At the vdW-DF2 level, tetragonal WIr$_{2}$Ni [I4/mmm] (remark: without LO-TO splitting) shows a top zone-centre optical mode of 200 cm⁻¹.

At the hybrid DFT (HSE06) level, rhombohedral HgGa$_{4}$P$_{4}$S [R3m] shows a computed energy gap of 2.06 eV.

At the rVV10 level, rhombohedral Nb$_{2}$CSe$_{2}$ [R$\bar{3}$m] shows a density of states N(E) averaged over approximately E$_{F}$ ± 0.2 eV of 0.233 states/eV per atom, a Hill-averaged shear modulus G$_{H}$ of 35.72 GPa, a Hill-averaged Young's modulus of 90.76 GPa, an elastic stiffness c11 of 231.0 GPa, an elastic stiffness c12 of 49.16 GPa and an elastic stiffness c13 of 25.19 GPa.

According to r2SCANh, TiSi4C5 [I-4] (+3.6% biaxial strain in the (001) plane) has a computed energy gap of 2.74 eV.